DFT results

According to rev-vdW-DF2//r2SCAN+rVV10, the etch step (*O)3SiF + Cl2(g) → (*O)2SiClF + *OCl (Cl2 breaking the Si-O back bond) on amorphous SiO₂ surface with a coverage of 4.1 OH/nm² (reacting Si: initial d(Si-F) = 1.58 Å, d(Si-O) = 1.60, 1.61, 1.63 Å, 1.63 Å bond broken, 1.45 nm² supercell) (remark: r2SCAN+rVV10 missed its lab check on barriers; a lower path may exist; one patch of a glass that a learned potential made; one site of one small amorphous model; the reference surface relaxed to a lower form; the surface is metastable, as it has a lower form) has an energy barrier from the adsorbed reactants to the transition state of 2.99 eV, an ETS (relative to separated reactants) of 2.58 eV, a reverse barrier of 2.00 eV and a ΔE‡_overall (maximum of Ej − Ei with state j after state i) of 2.99 eV.
According to RPBE//r2SCAN+rVV10, the etch step CHF3(g) → CHF2 (on 1 Rh) + F (on 1 Rh) (CHF3 breaking its C-F bond) on bare Rh(111) (0.99 nm² cell) (remark: not checked against measurements; a lower path may exist; its electronic state is in doubt; r2SCAN+rVV10's magnetism here may be an artefact) has an intrinsic activation energy (relative to the adsorbed reactant) of 2.00 eV, an ETS relative to the separated reactants of 2.23 eV, a reverse barrier of 1.61 eV and a maximum energy climb along the reaction path, from any state to a later one of 2.23 eV.